PET-OMAD-S (machine-learned potential) run on NbZr₃C₄ (space group Pm-3m, cubic) finished: speed of sound (shear waves, polycrystal) = 4.651 km s⁻¹, θD^el = 665.6 K
PET-OMAD-S (machine-learned potential) run on AuPt (space group P4/mmm, tetragonal) finished: speed of sound (shear waves, polycrystal) = 1.290 km s⁻¹, θD^el = 173.6 K
PET-OMAD-S (machine-learned potential) run on RbCs₃H₄ (space group Pm-3m, cubic) finished: speed of sound (shear waves, polycrystal) = 1.464 km s⁻¹, θD^el = 155.1 K
PBEsol run on AlBaSiH (space group P3m1, trigonal), -1.6% [0001] uniaxial strain finished: speed of sound (shear waves, polycrystal) = 3.266 km s⁻¹, θD^el = 394.3 K
PBEsol run on AlB₂N₂P (space group I-4m2, tetragonal) finished: speed of sound (shear waves, polycrystal) = 7.218 km s⁻¹, θD^el = 1127 K
PET-OMAD-S (machine-learned potential) run on Cu₄Br₃Cl (space group P-43m, cubic) finished: speed of sound (shear waves, polycrystal) = 1.451 km s⁻¹, θD^el = 177.6 K
PBEsol run on GaBP₂ (space group P-4m2, tetragonal), biaxially strained by +1% in the (001) plane finished: speed of sound (shear waves, polycrystal) = 4.668 km s⁻¹, θD^el = 613.1 K
PBEsol run on lonsdaleite silicon, biaxially strained by -1.5% in the (10-10) plane finished: speed of sound (shear waves, polycrystal) = 4.952 km s⁻¹, θD^el = 608.2 K [observed: unstrained Si (Fd-3m): transverse speed of sound = 5.41 km/s; unstrained Si (diamond type, Fd-3m): Debye temperature = 625 K]
PBEsol run on InBPSb (space group R3m), +3% biaxial strain in the (0001) plane finished: speed of sound (shear waves, polycrystal) = 2.893 km s⁻¹, θD^el = 337.5 K
PBEsol run on Al₂PAs (space group I-42d, tetragonal) finished: speed of sound (shear waves, polycrystal) = 3.724 km s⁻¹, θD^el = 442.8 K
PET-OMAD-S (machine-learned potential) run on CaSrF₄ (space group P4/mmm, tetragonal) finished: speed of sound (shear waves, polycrystal) = 3.152 km s⁻¹, θD^el = 428.5 K [observed: Ca0.5Sr0.5F2 (alloy, Fm-3m): Debye temperature = 346 K (diffraction, X-ray Debye-Waller factor)]
PET-OMAD-S (machine-learned potential) run on Cu₃In₂YO₆ (space group C2/m, monoclinic) finished: speed of sound (shear waves, polycrystal) = 2.297 km s⁻¹, θD^el = 319.7 K
PET-OMAD-S (machine-learned potential) run on InSc₃N₄ (space group Pm-3m, cubic) finished: speed of sound (shear waves, polycrystal) = 4.987 km s⁻¹, θD^el = 727.0 K
PET-OMAD-S (machine-learned potential) run on Mg4Te3Se (space group Cm) finished: speed of sound (shear waves, polycrystal) = 1.769 km s⁻¹, θD^el = 187.9 K
PBEsol run on Be₄SeS₃ (space group P-43m, cubic) finished: speed of sound (shear waves, polycrystal) = 4.602 km s⁻¹, θD^el = 617.1 K
PBEsol run on AlScN₂ (space group P3m1, trigonal), biaxially strained by +2.4% in the (0001) plane finished: speed of sound (shear waves, polycrystal) = 3.396 km s⁻¹, θD^el = 492.3 K
PBEsol run on Zn₂SSe (space group P-4m2, tetragonal), biaxially strained by -2% in the (001) plane finished: speed of sound (shear waves, polycrystal) = 2.505 km s⁻¹, θD^el = 306.1 K
PET-OMAD-S (machine-learned potential) run on Zn₃MgS₄ (space group P-43m, cubic) finished: speed of sound (shear waves, polycrystal) = 2.779 km s⁻¹, θD^el = 341.4 K
PBEsol run on germanium dioxide (space group I4₁/amd, tetragonal) finished: speed of sound (shear waves, polycrystal) = 4.039 km s⁻¹, θD^el = 612.0 K [observed: GeO2 (rutile, P42/mnm): transverse speed of sound = 4.902 km/s (293 K, Hill average of single-crystal elastic constants, ultrasonic pulse); GeO2 (tetragonal, P42/mnm): Debye temperature = 870 K]
PBEsol run on AgY (space group R-3m, rhombohedral) finished: speed of sound (shear waves, polycrystal) = 2.117 km s⁻¹, θD^el = 248.2 K
PBEsol run on Mg2Si (space group Fm-3m), +1.5% uniaxial strain along [001] finished: speed of sound (shear waves, polycrystal) = 4.668 km s⁻¹, θD^el = 552.8 K [observed: unstrained Mg2Si (Fm-3m): Debye temperature = 450 K (300 K)]
PET-OMAD-S (machine-learned potential) run on RhIr₃ (space group Pm-3m, cubic) finished: speed of sound (shear waves, polycrystal) = 3.426 km s⁻¹, θD^el = 470.1 K
PET-OMAD-S (machine-learned potential) run on Zn4TeO3 (space group P-43m) finished: speed of sound (shear waves, polycrystal) = 1.998 km s⁻¹, θD^el = 273.2 K
PET-OMAD-S (machine-learned potential) run on ZnHgSe2 (space group P-4m2) finished: speed of sound (shear waves, polycrystal) = 1.726 km s⁻¹, θD^el = 196.3 K
PBEsol run on CuPt-ordered InGaP2 (space group R3m) finished: speed of sound (shear waves, polycrystal) = 2.971 km s⁻¹, θD^el = 347.9 K
PET-OMAD-S (machine-learned potential) run on Al₄Rh₃Ir (space group Im-3m, cubic) finished: speed of sound (shear waves, polycrystal) = 3.284 km s⁻¹, θD^el = 461.4 K
PBEsol run on MgCa₃S₄ (space group Pm-3m, cubic) finished: speed of sound (shear waves, polycrystal) = 4.037 km s⁻¹, θD^el = 480.0 K
PBEsol run on AlGa₂N₃ (space group I-4m2, tetragonal) finished: speed of sound (shear waves, polycrystal) = 4.581 km s⁻¹, θD^el = 680.2 K
PBEsol run on AlGaP₂ (space group P-4m2, tetragonal), biaxially strained by -1% in the (001) plane finished: speed of sound (shear waves, polycrystal) = 3.872 km s⁻¹, θD^el = 472.2 K
PBEsol run on LaSr (space group P4/mmm, tetragonal) finished: speed of sound (shear waves, polycrystal) = 1.402 km s⁻¹, θD^el = 135.0 K
PBEsol run on Mg₃CaS₄ (space group Pm-3m, cubic) finished: speed of sound (shear waves, polycrystal) = 4.304 km s⁻¹, θD^el = 533.5 K
PBEsol run on monoclinic indium tantalate finished: speed of sound (shear waves, polycrystal) = 2.949 km s⁻¹, θD^el = 428.4 K